Computed values

The point defect Ag_Hg in trigonal Zn2HgMg3Te6 [P3m1] (site fraction 1/4) was studied in PBEsol+D3(BJ) (remark: doubtful: the moment doesn't fit the electron count, so bands are partly filled on this k-mesh), where its net spin moment of the cell equals 0.555 μB and its largest spin moment on one atom equals 0.111 μB. The point defect As_Te in hexagonal ordered InTe0.5Se0.5 [P-6m2] (As doping level: 12.5%) was studied in PBEsol+D3 (remark: doubtful), where its net spin moment of the cell equals 0.012 μB and its largest spin moment on one atom equals 0.002 μB. The point defect V_Fe^{0} (site 1 of 4) in tetragonal Co3Fe13 [P4/mmm] (32-atom supercell) was studied in BEEF-vdW (remark: doubtful), where its net spin moment of the cell equals 73.68 μB. The point defect Ti_Sr in monoclinic WSrO4 [C2/c] (site fraction 1/4) was studied in r²SCAN, where its net spin moment of the cell equals 2 μB and its largest spin moment on one atom equals 0.960 μB.